r²SCAN+rVV10 run on a free-standing (-111) film of 6 cation layers cut from monoclinic (P21/c) ZrO2, with 2 H2O taken up on each face, doped with 1 Ge for Zr per 44 Å² cell, dopants in the second cation layer (remark: this method missed its lab check) finished: E(Ge at site) − E(Ge at mid-film), negative if favorable = -0.116 eV per Ge